Computed values

[rev-vdW-DF2//r2SCAN+rVV10] otherwise clean Si(001)-2×1 with an in-plane strain of −1.5%, reaction Cl* + H* → HCl(g) (recombinative desorption) at neighbouring atoms of two dimers in one row (Si-Cl and Si-H), 2.29 nm² cell (remark: not checked against measurements; a state with two lone dangling bonds may have a lower, spin-polarized form): ΔE_rxn (separated products) = 2.27 eV
[rev-vdW-DF2] decomposition of chemisorbed or physisorbed CH₂OH to surface-bound CHOH and H on Al/Co-terminated CoAl(110) (remark: not checked against measurements): ΔEr (each adsorbed species calculated separately) = -0.32 eV
[RPBE//r2SCAN+rVV10] bare Si0.5Ge0.5(100), with buckled dimers (p(2×2)), etch step (*Ge)2(*SiBr)GeBr → (*Ge)2GeBr2 + *Si (Br moving from its neighbour; once the site has reacted with 1 Br2), 1.22 nm² cell (remark: not checked against measurements; one random arrangement of the alloy; other bonds change too; the product isn't quite the equation's): reaction energy = 0.32 eV
[HSE06-D3(BJ)//r2SCAN+rVV10] a-HfO₂ (6.7 OH/nm²), reaction [C6H6N]* + MoO2Cl2 → Cl* + [C6H6N]MoO2Cl at a full inhibitor layer of aniline (bound by aniline + OH* → C6H6N* + H2O; 4.2 per nm²), 1.19 nm² cell (remark: not checked against measurements; one patch of a glass that a learned potential made): reaction energy from the separated reactants to the separated products = -0.12 eV
[rev-vdW-DF2] elementary step SiH₂N(CH₃)₂* → N(CH₃)₂* + SiH₂* on CoSi(100) with mixed Co/Si termination (remark: not checked against measurements): ΔEr (each adsorbed species calculated separately) = 0.28 eV
[rev-vdW-DF2] the reaction MoO(OH)Br2* + H* → MoOBr2* + H2O* on Mo/N-terminated β-Mo2N(001) (remark: this method puts whole depositions too far uphill): ΔEr (each adsorbed species calculated separately) = 1.54 eV
[RPBE//rev-vdW-DF2] N₂O* dissociation to NO* + N* at the (111) surface of copper (remark: not checked against measurements): ΔEr (each adsorbed species calculated separately) = 1.51 eV
[rev-vdW-DF2//r2SCAN+rVV10] NH₂/NH-terminated β-Si₃N₄(0001) (6.0 and 6.0 nm⁻², respectively), etch step (*N)SiF3 + H2O(g) + H2O(g) → *NH + H2O(g) + SiF3(OH)(g) (H2O breaking the last Si-N back bond, with a second H2O as the proton's relay; once the site has reacted with 2 HF; the site also has a dative bond), 1.50 nm² cell (remark: not checked against measurements; other bonds change too; the by-product is still bonded; the reference surface relaxed to a lower form): reaction energy from the separated reactants to the adsorbed products, before desorption = -1.49 eV, energy to desorb both gaseous products = 1.23 eV
[r2SCAN+rVV10] clean Ru(0001), reaction HfI4 → HfI3* + I* at a full inhibitor layer of acetic acid (bound by AcOH → C2H3O2* + ½ H2; 7.6 per nm²), 1.57 nm² cell (remark: not checked against measurements; the inhibitors move aside, over an unknown barrier): E(adsorbed products) − E(separated reactants) = -1.26 eV
[optB88-vdW//r2SCAN+rVV10] AlN(0001) with θ(NH₂) = 0.75 and θ(NH₃) = 0.25 per top-layer Al atom, reaction Ru(chd)(CO)3 → Ru(chd)(CO)2* + CO (Ru(chd)(CO)3 = tricarbonyl(1,3-cyclohexadiene)ruthenium), 1.00 nm² cell (remark: not checked against measurements; the polar slab has an unscreened field): E(adsorbed products) − E(separated reactants) = 1.24 eV, reaction energy from the separated reactants to the separated products = 1.50 eV, desorption energy of the gaseous by-product = 0.25 eV
[optB88-vdW//rev-vdW-DF2] conversion of surface-bound cyclo[CCH₂CH₂CHCCH₂CH₂CH] to cyclo[CCH₂CH₂CHCCHCH₂CH] by O adatoms, with OH* as co-product, on Ir(111) (remark: not checked against measurements): ΔEr (each adsorbed species calculated separately) = -0.08 eV
[RPBE//rev-vdW-DF2] elementary step TaBr₅* + AlI₂* → TaBr₄* + AlBrI₂* on Al-terminated Al₃Ta(110) (remark: this method puts whole depositions too far uphill): ΔEr (each adsorbed species calculated separately) = -1.39 eV
[RPBE//rev-vdW-DF2] I abstraction from adsorbed cyclo[C(CH₂CH₃)(SiI)CHCHCHCH] giving adsorbed cyclo[C(CH₂CH₃)(Si)CHCHCHCH] and adsorbed I on Ru/Si-terminated CsCl-type RuSi(110) (remark: not checked against measurements): ΔEr (each adsorbed species calculated separately) = 0.04 eV
[optB88-vdW//rev-vdW-DF2] reaction cyclo[C(CH2CH3)CH2CH2CHCH]* → EtCpH* + H* on Si-terminated CoSi2(111), EtCpH: 1-ethylcyclopentadiene (remark: not checked against measurements): ΔEr (each adsorbed species calculated separately) = 0.35 eV
[RPBE//rev-vdW-DF2] reaction MoH2(EtCp)2* + H* → MoH(EtCp)2* + H2* on Mo(110) (remark: this method puts whole depositions too far uphill): ΔEr (each adsorbed species calculated separately) = 0.97 eV
[RPBE//rev-vdW-DF2] elementary step Ta(NH₃)F(ad) → TaF(ad) + NH₃(ad) on ε-TaN(101̄1) terminated by N atoms (remark: this method puts whole depositions too far uphill): ΔEr (each adsorbed species calculated separately) = -0.38 eV
[PBE0-D3(BJ) on r2SCAN+rVV10 geometries] Si₃₂P₄O₇₄ supercell representing PSG with Si/P = 8, reaction Si-O + HBr → Si-Br + H-O of one molecule with one Si-O bond, at one 1.63 Å bond picked for a low transition state, with the attacked Si bonded to 4 O, and the leaving O to 2 Si at an angle of 127° to the bond (remark: the same calculation in r2SCAN+rVV10 missed its lab check on reaction energies; the glass is a bond-switching model): energy change on reaction, starting from the free gas and the gas-free glass (negative when favoured) = 0.22 eV
[rev-vdW-DF2] CH₃CHC(ads) → CH₂CHC(ads) + H(ads) on Si-terminated IrSi(011) (axes b < a < c) (remark: not checked against measurements): ΔEr (each adsorbed species calculated separately) = -0.01 eV
[RPBE//rev-vdW-DF2] Al(CH₃)₂Br(ads) → Al(CH₃)₂(ads) + Br(ads) on Al-terminated γ-TiAl(110) (remark: this method puts whole depositions too far uphill): ΔEr (each adsorbed species calculated separately) = 0.25 eV
[rev-vdW-DF2] the reaction CH2NH* → CH2N* + H* on Si-terminated TiSi(210) (axes b < c < a) (remark: not checked against measurements): ΔEr (each adsorbed species calculated separately) = -0.32 eV
[rev-vdW-DF2//r2SCAN+rVV10] clean Co(0001), reaction MoO2Cl* → MoO2* + Cl* (further dissociation; following MoO2Cl2 → MoO2Cl* + Cl*; the grafted Mo is bonded to four Co of the surface), 0.84 nm² cell (remark: not checked against measurements): E_rxn = 0.62 eV
[optB88-vdW//rev-vdW-DF2] surface reaction Al(CH₃CH(CH₂)CH₃)(acac)(ads) → Al(acac)(ads) + CH₃CH(CH₂)CH₃(ads) on the Al/Ir termination of IrAl(110), acac: acetylacetonate (remark: this method puts whole depositions too far uphill): ΔEr (each adsorbed species calculated separately) = 0.21 eV
[optB88-vdW//rev-vdW-DF2] elementary step C₂H₂* + O* → CHC* + OH* on Rh(111) (remark: not checked against measurements): ΔEr (each adsorbed species calculated separately) = 0.65 eV
[optB88-vdW//rev-vdW-DF2] loss of one F atom from adsorbed SiClF₃ to the surface, forming SiClF₂* and F*, on Si-terminated NiSi₂(111) (remark: not checked against measurements): ΔEr (each adsorbed species calculated separately) = -0.65 eV
[r2SCAN+rVV10] fluorinated monoclinic ZrO2(-111), with 18.0 F per nm², etch step *ZrF4 + HCl(g) → *ZrF4-Cl + H (on 1 O) (HCl splitting its H-Cl bond), at a site with one Zr that starts bonded to O at 1.97, O at 1.99, O at 2.24, F at 2.02, F at 2.07, F at 2.16 and F at 2.36 Å, 1.33 nm² cell (remark: not checked against measurements; the product is barely a minimum; the surface is metastable, as it has a lower form): ΔE (separated reactants → product) = 1.02 eV
[RPBE//rev-vdW-DF2] the reaction Al(CH3)ClI* → Al(CH3)I* + Cl* on Al/Sc-terminated Al3Sc(111) (remark: this method puts whole depositions too far uphill): ΔEr (each adsorbed species calculated separately) = -0.02 eV
[rev-vdW-DF2] reaction Al(CH₃)₂Cl₂* + NiCl* → Al(CH₃)Cl₂* + Ni(CH₃)Cl* on the Al/Ni-terminated NiAl(110) surface (remark: this method puts whole depositions too far uphill): ΔEr (each adsorbed species calculated separately) = -0.66 eV
[rev-vdW-DF2] H transfer from adsorbed CH₃CH₂CH₂CH to the Ni/Si-terminated NiSi(010) surface (unit cell with b < a < c) to give CH₃CH₂CH₂C* and H* (remark: not checked against measurements): ΔEr (each adsorbed species calculated separately) = 0.21 eV
[r2SCAN+rVV10] W(110) whose terrace holds 0.9 F atoms per nm², etch step *WF + *F → WF2(g) (the W is an adatom, and takes F from the terrace), 1.13 nm² cell (remark: not checked against measurements): reaction energy including product desorption = 6.29 eV, surface reaction energy before product desorption = -0.23 eV, product desorption energy = 6.52 eV
[rev-vdW-DF2//r2SCAN+rVV10] unpassivated TiN(100) surface, reaction Hf(NMe2)3* → Hf(NMe2)2* + NMe2* (further dissociation; following Hf(NMe2)4 → Hf(NMe2)3* + NMe2*; the grafted Hf is bonded to one N of the surface), 1.16 nm² cell (remark: not checked against measurements; its electronic state is in doubt; other bonds change too): E_rxn = 0.79 eV
[RPBE//r2SCAN+rVV10] otherwise H-covered Ge(001)-2×1 with its in-plane lattice constant strained by −3.0%, reaction Cl* + H* → HCl(g) (recombinative desorption) at the two atoms of one dimer (Ge-Cl and Ge-H), 2.41 nm² cell (remark: not checked against measurements): ΔE_rxn (separated products) = 1.37 eV, ΔE_rxn (adsorbed products, before desorption) = 1.41 eV, desorption energy of the gaseous product = -0.03 eV
[RPBE//rev-vdW-DF2] loss of one I atom from adsorbed SiF₂I₂ to the surface, forming SiF₂I* and I*, on Si-terminated Mo₃Si(110) (remark: not checked against measurements): ΔEr (each adsorbed species calculated separately) = -0.71 eV